Simulation summary

LAK on r²SCAN geometries predicts that an O atom (bonded to 2 In and 1 Ga; 2.96 Å from the defect) at an O vacancy holding two H (charge 0; as two H on metals; the missing O was bonded to 2 In and 1 Zn; nearest metals In at 2.0 Å, In at 2.1 Å, Zn at 2.2 Å, Ga at 2.9 Å and Zn at 3.3 Å) in a-InGaZnO4 model prepared by cooling at 3 K/ps (remark: such values missed their lab check; a learned potential made the glass) has a quadrupole coupling C_Q of ¹⁷O of 4.67 MHz.